Calculated properties

BEEF-vdW run on C15 ZrCr2 in Fd-3m finished: m_spin(Cr) = 0.00 μ_B
r2SCAN0 run on orthorhombic CrAs finished: m_spin(Cr) = 3.19 μ_B, m_spin(As) = 0.00 μ_B; vs experiment: ordered moment = 1.7 μB (MnP type, for Cr, double helical order)
BEEF-vdW run on zircon-type YCrO4 finished: m_spin(Cr) = 0.78 μ_B
optB86b-vdW run on rutile CrO2 in P4_2/mnm finished: m_spin(Cr) = 1.74 μ_B
OFR2 run on CrP4 in C2/c finished: m_spin(Cr) = 0.00 μ_B
revTPSS run on K3Cr2P3S12 in P2_1/c (remark: it relaxed far from the starting structure) finished: m_spin(Cr) = 2.63 μ_B
HSE run on TlCr5Se8 in C2/m finished: m_spin(Cr) = 3.03 μ_B
vdW-DF2 run on CrB in Cmcm finished: m_spin(Cr) = 0.00 μ_B
B3LYP run on tongbaite (Cr3C2) finished: m_spin(Cr) = 2.29 μ_B, m_spin(C) = 0.18 μ_B
GGA-PBEsol run on A15 Cr3Ga in Pm-3n finished: m_spin(Cr) = 0.00 μ_B
RPBE run on Cr2GaC in P63/mmc finished: m_spin(Cr) = 0.86 μ_B
RPBE run on Sr3Cr2O8 in R-3m finished: m_spin(Cr) = 0.74 μ_B